Simulation summary

Task: estimate the PBEsol result for Co4 Pd1 Zn5 (P21, No. 4).
Answer: volume 12.2 Å³ per atom

Task: estimate the r2SCAN+rVV10 result for Cd2 Ga3 P3 Se2 (Cmc21, No. 36).
Answer: volume 23.0 Å³ per atom

Task: estimate the r2SCAN+rVV10 result for Pt3InAs5 (P21/c).
Answer: volume 18.7 Å³ per atom

Q: What does r2SCAN give for Ag1 Cr1 Zr2 (P4/n, No. 85)?
A: The volume is 19.6 Å³ per atom.

Q: What does optB86b-vdW give for Bi1 In1 Te1 (P-3m1, No. 164)?
A: The volume is 37.6 Å³ per atom.

Q: What does r2SCAN+rVV10 give for silicon monoselenide (SiSe) (P-1, No. 2)?
A: The volume is 23.7 Å³ per atom.

Task: estimate the r2SCAN+U result for Ni2 O5 Si1 (P21/c, No. 14).
Answer: volume 10.8 Å³ per atom

Task: estimate the r2SCAN result for SrPtSe2 (P21/c).
Answer: volume 25.8 Å³ per atom

Task: estimate the r2SCAN result for O4 Ru1 Si1 (P1, No. 1).
Answer: volume 11.3 Å³ per atom

Task: estimate the r2SCAN result for Al9 Ca4 Lu2 Mn3 (C2, No. 5).
Answer: volume 20.4 Å³ per atom

Task: estimate the r2SCAN result for NaPd2 (Fd-3m).
Answer: volume 17.7 Å³ per atom

Task: estimate the r2SCAN+rVV10 result for Ir3 P2 Pt2 (P63/mmc, No. 194).
Answer: volume 15.2 Å³ per atom

Task: estimate the r2SCAN+rVV10 result for Bi2 Ni4 S1 (P4/mmm, No. 123).
Answer: volume 18.8 Å³ per atom

Task: estimate the r2SCAN+rVV10 result for Mn3 Mo1 Nb1 P5 (Pmc21, No. 26) (no spin).
Answer: volume 12.8 Å³ per atom

Task: estimate the r2SCAN+rVV10 result for As4 Th3 (I-43d, No. 220) (no spin).
Answer: volume 25.0 Å³ per atom

Task: estimate the r2SCAN+rVV10 result for TlBaF5 (Pnma).
Answer: volume 14.5 Å³ per atom